crystal, space group, case, method, result
CaPtZn₃(110) surface, Cmcm, t_film = 10.3 Å, SOGGA, workfunction 4.0 eV
YAuSi, Pnma, "neutral Si-on-Au antisite, 24-atom cell", DFT-HSE06, DOS near EF (about ±0.4 eV) 0.305 states/eV per atom